formula & space group & method & powder's static d [pm/V] & static d for like polarisations in the best direction [pm/V] \\
\hline
KGa2I2Br5 & P1 & r²SCAN, static, by perturbation theory & 5.23 & 8.67 \\